DFT results

At the r2SCAN+rVV10 level, HgF2 (mercury fluoride) (space group Fm-3m) shows a formation energy per atom of -1.65 eV atom⁻¹. In experiments on it, the formation enthalpy is -1.4 eV/atom (298 K).